DFT results

According to r²SCAN+rVV10 on rescaled r²SCAN geometries, C trapped at a vacancy in Cu (Fm-3m) (C next to 5 Cu) (remark: not checked against measurements) has a binding energy of interstitial C to the vacancy (positive if they attract, without zero-point energy) of 0.21 eV and a binding energy of interstitial C to the vacancy (positive if they attract, with zero-point energy from r2SCAN) of 0.24 eV.
At the r²SCAN+rVV10 on rescaled r²SCAN geometries level, the bound C–vacancy pair, with the vacancy on the Si site, in Ni2Si (dinickel silicide) (Pnma, orthorhombic) (C coordinated by 6 Ni) (remark: not checked against measurements) shows a binding energy of interstitial C to the vacancy (positive if they attract, without zero-point energy) of 1.51 eV and a binding energy of interstitial C to the vacancy (positive if they attract, with zero-point energy from r2SCAN) of 1.55 eV.
At the PBEsol on rescaled r²SCAN geometries level, the bound C–vacancy pair, with the vacancy on the Pt site, in PtAl2 (platinum dialuminide) (Fm-3m, cubic) (C coordinated by 8 Al) (remark: not checked against measurements; a lower, broken-up form of the interstitial isn't counted) shows a binding energy of interstitial C to the vacancy (positive if they attract, without zero-point energy) of 2.70 eV and a binding energy of interstitial C to the vacancy (positive if they attract, with zero-point energy from r2SCAN) of 2.77 eV.
According to PBEsol on rescaled r²SCAN geometries, the bound C–vacancy pair, with the vacancy on the Al site, in RhAl (rhodium aluminide) (Pm-3m, cubic) (C with 1 Al and 4 Rh neighbors) (remark: not checked against measurements) has a binding energy of interstitial C to the vacancy (positive if they attract, without zero-point energy) of 0.67 eV and a binding energy of interstitial C to the vacancy (positive if they attract, with zero-point energy from r2SCAN) of 0.69 eV.
According to r²SCAN+rVV10 on rescaled r²SCAN geometries, C trapped at a vacancy of Al in Ni2Al3 (P-3m1) (the lowest of the inequivalent Al sites, C next to 4 Ni and 1 Al) (remark: not checked against measurements) has a binding energy of interstitial C to the vacancy (positive if they attract, without zero-point energy) of 1.71 eV and a binding energy of interstitial C to the vacancy (positive if they attract, with zero-point energy from r2SCAN) of 1.77 eV.